ZrIrPtZn (I-4m2) by r²SCAN => atomic volume 15.9 Å3/atom
Ba2Ni2Sb2N (C2/m) by r²SCAN => atomic volume 24.1 Å3/atom